We ran r2SCAN+rVV10 on Rb2LaCeS4 in P2/m and found that its heat of formation is -2.16 eV atom⁻¹.